Calculated properties

At the DFT-PBEsol level, Ba2SrCaZr4O12 (space group I4/mmm) (remark: doubtful: it includes the strain energy of another functional's geometry) shows a BaSrZr₂O₆–BaCaZr₂O₆ mixing energy (P4/mmm endmembers as reference) of 0.339 meV per atom.